Calculated properties

formula	symmetry	case	functional	static frequency of the softest supercell mode at room temperature from SCPH with an r2SCAN-corrected MLIP [1/cm]	static frequency of the softest cell-doubling mode at room temperature (SCPH, r2SCAN-corrected potential) [1/cm]	static SCPH frequency of the lowest zone-center optical mode at room temperature using an r2SCAN-corrected MLIP [1/cm]	anharmonicity measure σ at room temperature from SCPH with an r2SCAN-corrected potential	volume at room temperature from SCPH with an r2SCAN-corrected machine-learned potential [Å³ per atom]	F_vib(300 K, SCPH, r2SCAN-corrected MLIP) [meV atom⁻¹]
Ba₃Sc₂O₆	I4/mmm	temperature: 300	self-consistent phonons (a learned potential corrected by r2SCAN, on DFT's structure as the potential relaxed it when warm)	39	39	67	0.207	16.97	11.0